lanthanum tantalum oxynitride (space group Pmc2_1) | r²SCAN | energy of formation: -2.24 eV per atom
MgSnS3 (space group R-3) | r2SCAN+rVV10 | energy of formation: -0.95 eV per atom
Ta2ReTc (space group Fm-3m) | r²SCAN | energy of formation: -0.55 eV per atom
SbBO3 (space group Pc) | rev-vdW-DF2 | energy of formation: -1.87 eV per atom
NaW2O6 (space group I4/mmm) | r²SCAN | energy of formation: -2.34 eV per atom
NiPd2Be3 (space group P4/mmm) | r²SCAN | energy of formation: -0.52 eV per atom
Sr2YbPt2 (space group P-3m1) | GGA-PBE | energy of formation: -0.76 eV per atom
K6HgTe4 (space group P6_3mc) | r2SCAN+rVV10 | energy of formation: -1.09 eV per atom
Cs2AgAuI4 (space group Cm) | r2SCAN+rVV10 | energy of formation: -0.94 eV per atom
RbInS2 (space group I4/mcm) | r2SCAN+rVV10 | energy of formation: -1.15 eV per atom
zirconium silicon telluride (space group P-6m2) | r2SCAN+rVV10 | energy of formation: -0.74 eV per atom
LiAuAs2I8 (space group C2) | r²SCAN | energy of formation: -0.35 eV per atom
Sr2La4Ti5O18 (space group R-3) | r²SCAN | energy of formation: -3.58 eV per atom
BaGeSe3 (space group P2_1), non-spin-polarized | r2SCAN+rVV10 | energy of formation: -1.20 eV per atom
HgCdAsBr (space group Pmma) | r2SCAN+D4 | energy of formation: -0.44 eV per atom
BiBrCl2 (space group Immm) | r2SCAN+D4 | energy of formation: -1.03 eV per atom
Ba2RhGe (space group P-6m2) | r²SCAN | energy of formation: -0.54 eV per atom
KMgRhF6 (space group F-43m) | rev-vdW-DF2 | energy of formation: -2.59 eV per atom
CaP2O6 (space group C2/c) | r²SCAN | energy of formation: -2.71 eV per atom [experiment: CaP2O6 (amorphous): formation enthalpy = -587 kcal/mol (298 K, glassy)]
InOBr (space group P4/nmm) | vdW-DF3-opt2 | energy of formation: -1.13 eV per atom
RbSn3As3 (space group Pnma) | r2SCAN+rVV10 | energy of formation: -0.33 eV per atom
CoCu2AgAu7O2 (space group R3m) | r2SCAN+rVV10 | energy of formation: -0.34 eV per atom
vanadium(III) oxyhydroxide (space group Pmn2_1) | r2SCAN+D4 | energy of formation: -2.09 eV per atom
BaRh2Ge2 (space group I4/mmm) | GGA-PBE | energy of formation: -0.75 eV per atom